A neutral Ba vacancy defect in barium calcium iridium nitride (BaCaIr<sub>2</sub>N<sub>2</sub>) [P-4m2] (24-atom cell) was studied in v2-sregTM (remark: doubtful), where its electronic density of states near the Fermi level (within about 0.4 eV) equals 0.466 states/eV per atom.
Within r2SCAN+rVV10, Hf3Ge2 [P4/mbm] is found to have an electronic density of states near the Fermi level (within about 0.4 eV) of 0.602 states/eV per atom.